Computed values

crystal & system & theory & mean r(Cu–N) [Å] & mean bridged Cu-Cu distance [Å] & nearest H–H distance between neighbouring molecules [Å] & minimum intermolecular C–H distance [Å] & minimum intermolecular N–H distance [Å] & minimum intermolecular Cu–C distance [Å] \\
\hline
solid Cu2(C10H19N2)2 (C10H19N2 has SMILES CC(C)(C)N=C1CCC(C)(C)[N-]1) & molecular crystal, space group P21/c, Z = 2 in the primitive cell & rev-vdW-DF2 & 1.876 & 2.462 & 2.21 & 2.79 & 2.89 & 3.81 \\